Simulation summary

r2SCAN meta-GGA gives a Zn atom (bonded to 4 O; 1.67 Å from the defect) at an O vacancy (charge 0; the missing O was bonded to 1 In and 3 Zn; nearest metals Zn at 1.7 Å, Zn at 1.9 Å, Zn at 2.0 Å, In at 2.6 Å and Zn at 3.1 Å) in amorphous In-Zn-O with In:Zn = 1:5 (remark: such values missed their lab check; a learned potential made the glass; it may ionize in a larger cell) an electric quadrupole interaction constant C_Q(⁶⁷Zn) of 19.5 MHz and an asymmetry η$_Q$ of the quadrupole coupling tensor of 0.77.
LAK on r²SCAN geometries gives a Zn atom (bonded to 4 O; 3.44 Å from the defect) at interstitial H (charge -1; as H on metal; nearest metals Zn at 1.7 Å, Zn at 1.8 Å, Zn at 2.8 Å, Zn at 3.3 Å and Zn at 3.4 Å) in amorphous Ga-Zn-O with Ga:Zn = 1:5 (remark: such values missed their lab check; a learned potential made the glass; usually not the lowest form at this charge) an electric quadrupole interaction constant C_Q(⁶⁷Zn) of 30.0 MHz.